First-principles data

- Zr₃Sn₄Sb₂ (space group No. 21): r²SCAN mean atomic volume 22.8 Å³/atom
- HoPdGa (space group Pnma): PBEsol spin polarization of the current (negative for minority spin) 0.00 %
- CaAsP₂ (space group No. 2): r²SCAN lattice contribution to the thermal conductivity along a at room temperature (Boltzmann transport, r2SCAN functional) 4.94 W m⁻¹ K⁻¹, phonon thermal conductivity along b at room temperature from r²SCAN Boltzmann transport calculations 3.05 W m⁻¹ K⁻¹, r2SCAN BTE lattice thermal conductivity along c at room temperature 4.59 W m⁻¹ K⁻¹, r2SCAN BTE mean free path Λ_50 at 50% thermal conductivity accumulation at room temperature 29.1 nm, directionally averaged lattice thermal conductivity κ_l at room temperature for a monoisotopic composition (Peierls–Boltzmann equation, r2SCAN) 4.12 W m⁻¹ K⁻¹, Γ_4ph/Γ_total of heat-carrying phonons at room temperature (r2SCAN, BTE) 6.8 %
- Nb₅N₆ (space group No. 193): r²SCAN r2SCAN resistivity of a square wire of width 8 nm at room temperature, including any spin-orbit correction 154.5 micro-ohm cm, Drude scattering time τ at room temperature 3.92 fs, r2SCAN Ziman electron-phonon resistivity at 77 K, SOC-corrected where applicable 17.59 micro-ohm cm, Drude plasma frequency calculated with r2SCAN 2.82 eV, (1/ρ)(dρ/dT) of the phonon-limited resistivity at room temperature in r2SCAN with any SOC correction 0.416 % per K, maximum-to-minimum directional resistivity ratio from r2SCAN with any spin-orbit coupling correction 1.16
- Ag2GeSeS2 (space group Cmc21): r²SCAN e-ph coupling parameter for 0.1 doped holes per atom using the r²SCAN functional 0.62, r2SCAN ω_ln for hole doping of 0.1 per atom 5.4 meV, superconducting T_c from an anisotropic r2SCAN calculation at a hole concentration of 0.1 per atom 1.4 K, r2SCAN superconducting transition temperature at a doping of 0.1 holes per atom 1.3 K
- LaCuTeS (space group P21/c): r²SCAN κ_L along the highest-κ direction at room temperature (r2SCAN, BTE) 2.25 W m⁻¹ K⁻¹
- ZrNi₄P₂ (space group No. 136): r²SCAN heat of formation -0.84 eV atom⁻¹
- Ni₅ZrO₄(BO₃)₂ (space group No. 26): HSE06, on the structure from r2SCAN+U high-frequency dielectric constant 4.05
- V₂Si₂O₇ (space group No. 2): r²SCAN mean atomic volume 10.8 Å³/atom
- ordered KTe₀.₅S₁.₅ (space group No. 14): Boltzmann equation in the hybrid HSE06 κ_C/(κ_P + κ_C) at room temperature (phonon BTE, HSE06) 28.12 %, highest-to-lowest directional ratio of lattice thermal conductivity κ_l at room temperature obtained by solving the BTE with HSE06 1.92, phonon thermal conductivity κ_ph at room temperature in the direction of poorest heat conduction, calculated with HSE06 0.361 W m⁻¹ K⁻¹, average phonon broadening relative to mode frequency at room temperature from the BTE with the HSE06 hybrid functional 5.80 %, average lattice thermal conductivity at room temperature from the Boltzmann transport equation (HSE06) 0.54 W m⁻¹ K⁻¹
- V₃GaC₂ (space group No. 194), (101̄0) facet: r²SCAN E_vac − E_F 4.25 eV
- BaZnOSe (space group No. 63), temperature: 300: r²SCAN r2SCAN BTE lattice thermal conductivity along c at room temperature 2.99 W m⁻¹ K⁻¹, relative increase in r²SCAN κ_lat at room temperature on removing phonon-isotope scattering 0.8 %
- BaZnSbF (space group No. 129): r2SCAN+rVV10 α_V/3 at room temperature (r2SCAN, full QHA) 17.0 ppm/°C, fraction of the positive contribution to thermal expansion canceled by modes with negative Grüneisen parameters at room temperature (r2SCAN) 0.00 %, adiabatic temperature rise per unit pressure at room temperature from dispersion-corrected r2SCAN 8.43 K/GPa
- KSmGeSe₄ (space group No. 4): r²SCAN rigidity modulus 13 GPa, Young's modulus 33 GPa
- Fe₅Al₆ (space group No. 71), (123) facet: r²SCAN E_vac − E_F 4.60 eV
- inverse spinel NiFe₂O₄ (space group No. 91), temperature: 300, mass of: Ni, mass: 180.0: Boltzmann equation in r2SCAN+U, with Ni's mass set to 180 (remark: without scattering by spins) r2SCAN+U phonon thermal conductivity in the b direction at room temperature from the Boltzmann transport equation with one element's atomic mass changed 17.08 W m⁻¹ K⁻¹, phonon thermal conductivity in the c direction at room temperature from the BTE with r2SCAN+U force constants and an artificial mass for one element 17.97 W m⁻¹ K⁻¹